Formula  Symmetry  Case  Functional  Result
TiGeO$_4$  #65  under uniaxial strain of +0.75% in the [001] direction  rMS-RPBEl  volume 10.2 Å³/atom
CaCuNiP$_2$  #119  -  rSCAN  formation energy -0.78 eV atom⁻¹